Simulation summary

B2GP-PLYP-D3(BJ)//ωB97X-D3(BJ) gives Br⁻ formation from gaseous MoCl3Br by electron-induced ion-pair dissociation, leaving MoCl3⁺ (remark: not checked against measurements) a thermochemical threshold at 0 K of 8.58 eV.

HSE06 on r²SCAN+rVV10 geometries predicts that tetragonal (P42/nmc) Hf0.5Zr0.5O2:Y with Y at a cation-site fraction of 6.25% and compensating V_O at an O-site fraction of 1.56% (polar-phase (001) in-plane lattice, ε_∥ = -3%, this phase in its lowest-energy epitaxial orientation, single quasirandom Hf15Zr15Y2O63 supercell) (remark: the same calculation in r2SCAN+rVV10 missed its lab check) has a relative energy with respect to the ferroelectric Pca2_1 film of -12.0 meV per formula unit.

HSE06 hybrid DFT predicts that interstitial H in Si2ON2 [Cmc21] (remark: a lower state may be missing; the host's gap may be too narrow) has a (1+/1-) level relative to the valence band maximum of 3.81 eV and a (1+/1-) level's depth below the conduction band minimum of 2.79 eV.

r²SCAN-D4//ωB97X-D3(BJ) predicts that the gas-phase ion-pair formation e⁻ + n-C4H10 → CH3CHCH2CH3⁺ + H⁻ + e⁻ (parent molecule: butane) (remark: not checked against measurements) has a thermochemical threshold at 0 K of 10.48 eV.

CCSD(T)//ωB97X-D3(BJ) gives the gas-phase dissociative ionization e⁻ + SMe → H2CS⁺ + H + 2 e⁻ (parent molecule: methanethiyl radical) (remark: not checked against measurements) a thermochemical threshold at 0 K of 11.50 eV.

optB88-vdW//rev-vdW-DF2 predicts that the reaction Ti(N(CH3)2)2(NH)* + H* → Ti(N(CH3)2)(NH)* + HN(CH3)2* on N/Ti-terminated TiN(100) (remark: the same calculation in rev-vdW-DF2 missed its lab check; the saddle is only one stage's, and another may be higher; DFT didn't follow the whole path) has a reaction barrier referenced to the separately adsorbed reactants of 1.59 eV.

r2SCAN meta-GGA predicts that an O vacancy in amorphous In-Ga-Zn oxide (In:Ga:Zn = 2:3:1) (174-atom sample no. 8) (remark: a learned potential made the glass; not checked against measurements; corrected for the glass's own relaxation) has a long-range migration barrier from the lowest-energy site, charge state +2 of 1.18 eV.

HSE06+D3(BJ) gives an O dangling bond (backed by one Si) near the interface of amorphous SiO2 on monolayer MoS2 (0.5 Å into the amorphous SiO2 from interface 1) (remark: one site in one model; shallow levels aren't counted; includes a wider rearrangement of the stack) an equilibrium charge state at E_F = E_VBM of monolayer MoS2 of 1 e and an energetically most favourable defect charge with the Fermi level at the CB edge of a single MoS2 layer of -1 e.

HSE06 hybrid DFT predicts that defect complex of an oxygen vacancy and an added sulfur atom near the a-HfO2/a-In3GaZn2O8 heterointerface (within non-crystalline HfO2, 0.1 Å from interface no. 1) (remark: one site in one model) has a total spin magnetic moment (q = +4) of 0.00 μ_B, a shortest bond distance from the S atom, to a neighbouring O, charge state +4 of 1.575 Å and an intrinsic atomic orbital (IAO) partial charge of S in charge state +4 of 0.83 e.

r²SCAN+rVV10 predicts that a surface Hf atom (bonded to 4 O and 3 Cl; 2.1 Å below the surface's top heavy atom; one of 3 alike) of chlorinated monoclinic HfO2(-111), with 2.3 terminal Cl and 6.9 bridging Cl per nm² has a distance from Hf to its nearest bonded O neighbour of 2.01 Å, a maximum bond distance r_max(Hf–O) of 2.18 Å, a distance from Hf to its nearest bonded Cl neighbour of 2.56 Å and a maximum bond distance r_max(Hf–Cl) of 2.68 Å.

r²SCAN+rVV10 gives a freestanding Al2O3 thin film with (001) surfaces and 5 cation layers derived from the bulk θ structure (C2/m) (clean slab, indexed to a 11.8 × 2.9 × 5.6 Å bulk cell) (remark: not checked against measurements) an in-plane polar displacement of cations relative to anions at the film centre (magnitude) of 0.039 Å and an unsigned cation–anion polar displacement along the film normal at mid-thickness of 0.003 Å.

r2SCAN meta-GGA gives an In atom (bonded to 5 O; to 6 O without the defect; 3.27 Å from the defect) at an O vacancy holding one H (charge -1; as H on metal; the missing O was bonded to 2 In and 1 Zn; nearest metals In at 1.9 Å, Zn at 2.2 Å, In at 2.2 Å, Ga at 3.3 Å and Ga at 3.6 Å) in amorphous InGaZnO4 (remark: not checked against measurements; a learned potential made the glass; it may ionize in a larger cell; metals trap two of the electrons, and in HSE06 such forms are almost never as stable as charge +1; includes a lasting rearrangement of the glass; without the cell's charged background, about 0.2 eV higher per unit of positive charge; with the core hole its sign may differ) an initial-state In 1s binding energy relative to the average for indium in the defect-free film of 0.14 eV and an initial-state indium 1s core-electron binding energy minus that of the same atom without the defect of 0.20 eV.

HSE06 hybrid DFT predicts that Zr_i in monoclinic zirconia (global-minimum configuration found for each charge state) (remark: the supercell may bias an open shell's anisotropy; not checked against measurements) has a lowest principal value of the elastic dipole tensor for q = +3, E_F = E_VBM (positive = expansive) of 15.1 eV, an intermediate principal value of the elastic dipole tensor (positive = expansive) for charge state +3, Fermi level at the VBM of 28.1 eV and a largest eigenvalue of the defect force-dipole tensor at charge +3, with the Fermi level at the valence band edge (positive when the defect expands the lattice) of 30.1 eV.

r²SCAN+rVV10 predicts that the clean Al(100) surface after uptake of 6.3 H atoms/nm² (periodic surface cell, 1.27 nm² in area) (remark: this method missed its lab check on level shifts) has an electron work function of 4.31 eV and a work function shift with respect to the unmodified surface of -0.11 eV.

transition-state theory on r²SCAN+rVV10 predicts that the reaction Si-CH3 + H2O → Si-OH + CH4 of one molecule with one Si-CH3 bond in amorphous porous organosilicate (SiCOH) with a 2:3 molar ratio of methyl groups to silicon (Si27C18O45H54 structural model) (at a typical Si–C linkage of 1.84 Å, target Si bonded to 3 O and 1 C, leaving C to 3 H and 1 Si, with Si–C–X angles of 110°, 111° and 111°) (remark: not checked against measurements; the glass is a bond-switching model; no tunnelling or back reaction) has a base-10 logarithm of the ZPE-inclusive rate prefactor in s⁻¹ at 25 °C of 13.5, a decadic logarithm of the rate coefficient in s⁻¹ for a molecule in the site neighbouring the bond at 400 °C of -4.9, a log10 per-bond rate (s⁻¹, equilibrated with 1 bar of gas, 400 °C) of -8.2, a base-10 logarithm of the ZPE-inclusive rate prefactor in s⁻¹ at 400 °C of 12.3, a decadic logarithm of the rate coefficient in s⁻¹ for a molecule in the site neighbouring the bond at 900 °C of 2.1 and a log10 per-bond rate (s⁻¹, equilibrated with 1 bar of gas, 900 °C) of -2.3.

CCSD(T)//ωB97X-D3(BJ) predicts that O⁻ formation from gaseous MoO2Cl by electron-induced ion-pair dissociation, leaving MoOCl⁺ (remark: not checked against measurements; some of this molecule's thresholds have a large triples correction) has a thermochemical threshold at 0 K of 13.28 eV.